MoNiAl₂ (space group Fm3̄m) by DFT-PBE => bulk modulus K 157 GPa
In3GaAsSb3 (space group Cm) by PET-OMat-S (machine-learned potential) => bulk modulus K 41 GPa
Co₇Ge₂Si₂ (space group P3m1) by PET-OMat-S (machine-learned potential) => bulk modulus K 172 GPa
MnCoNi₂ (space group Pmmm) by PET-OMat-S (machine-learned potential) => bulk modulus K 156 GPa